First-principles data

triclinic SrMgV(PO4)2 (space group P-1, no. 2), 300 K by r2SCAN+U → lattice thermal conductivity (k_L) 2.6 W/m·K, isotope-pure lattice thermal conductivity (LTC) 2.6 W/m·K, lattice contribution to the thermal conductivity with 100 nm grains 2.0 W/m·K, lattice thermal diffusivity α_L 1.1 mm²/s, constant-volume volumetric heat capacity ρc_v 2.31 MJ/(m³ K), anharmonic phonon linewidth as a percentage of phonon frequency (weighted by heat capacity) 2.6
rhombohedral Ag3VSe3S (space group R3m, no. 160) by r2SCAN and r2SCAN+rVV10 → largest electro-optic tensor element r_ij 1.22 pm/V, largest product of the cubed refractive index and the Pockels coefficient 18.4 pm/V, highest n³r normalized by the relative permittivity in the field direction 2.73 pm/V